{"formula": "CH3CHOH adsorbed on Ir(111) precovered with 2.5 Me-amd per nm²", "case": "1.61 nm² cell, Me-amd: N,N'-dimethylacetamidinate", "xc": "rev-vdW-DF2", "remark": "this method missed its lab check on clean surfaces", "formation energy relative to CH4(g), H2O(g) and H2(g) [eV]": 1.36}
{"formula": "α-cristobalite SiO2(101) surface with 4.9 single silanols/nm²", "case": "etch step (*O)SiF2(CH3) + HF(g) + NH3(g) → *OH + NH3(g) + SiF3(CH3)(g) (HF breaking the last Si-O back bond, with NH3 as the proton's relay), simulation cell of 1.63 nm²", "xc": "RPBE//r2SCAN+rVV10", "remark": "not checked against measurements; a proton is already shared or passed in the adsorbed state", "co-adsorption energy of the two reactant molecules (negative if bound) [eV]": -1.00}
{"formula": "α-AlF3(01-12) at its fivefold-coordinated site", "case": "ligand transfer F* + SiCl3(CH3) → Cl* + SiFCl2(CH3), which hands Cl to a top Al atom (originally bonded to 5 F), surface area of 1.92 nm² per cell", "xc": "r2SCAN+rVV10", "remark": "this method missed its lab check on barriers", "ΔE‡ relative to the adsorbed state [eV]": 0.29, "TS energy relative to separated reactants [eV]": -0.57, "backward barrier from the adsorbed product state [eV]": 0.25}
{"formula": "hydroxylated monoclinic HfO2 (-111) carrying terminal OH at 2.3 nm⁻² and bridging OH at 2.3 nm⁻²", "case": "ordered monolayer of the silanetriol C18H40O3Si (O-H* + R-Si(OH)3 → O-Si(OH)2R* + H2O, R = octadecyl), coverage 2.29 molecules nm⁻², 1 per surface cell", "xc": "rev-vdW-DF2", "remark": "the silanes aren't cross-linked; protons moved, so the layer isn't quite the equation's product; includes a rearrangement of the surface", "no. of gauche bonds in tails [per cell]": 0, "average number of bonds anchoring the adsorbate to the surface [per molecule]": 2, "adsorbate–surface Si–O bond length [Å]": 1.64, "adsorbate–surface O–Hf bond length [Å]": 2.16}